Task: estimate the DFT-PBE result for a (010)-oriented surface of Na2PtO2 (space group Immm) (9.3 Å slab).
Answer: surface energy γ 0.67 J/m2

Task: estimate the optB88-vdW result for Pt5S4Se6 (space group P1) (remark: doubtful).
Answer: density of states N(E) averaged over approximately EF ± 0.4 eV 0.195 states/eV per atom

Task: estimate the rVV10 result for the (100) surface of TaVP2 (space group Imm2) (9.6 Å film).
Answer: work function Φ 4.92 eV

Task: estimate the AM05 result for a neutral interstitial H atom in theta-aluminium oxide (supercell of 60 atoms, under oxygen-rich conditions) (remark: doubtful: it includes the strain energy of another functional's geometry).
Answer: defect formation energy 2.93 eV

Q: What does DFT-PBE give for a (11-20)-oriented surface of Ga3P2As (space group P3m1) (7.8 Å slab)?
A: The conduction band minimum below the vacuum level is 4.09 eV.

Q: What does DFT-PBE give for a (110)-oriented surface of silicon dioxide (space group C222_1) (4.4 Å slab)?
A: The ionization energy is 8.33 eV.
As measured, SiO2 (amorphous) has an ionisation energy of 9.4 eV.

Q: What does DFT-PBEsol give for Ga3NPAs (space group Cm)?
A: The smallest interatomic separation is 1.955 Å.

Q: What does PET-OMat-S (machine-learned potential) give for Na2In3Sn2Pb (space group Pmmm)?
A: The volume is 27.3 A^3/atom.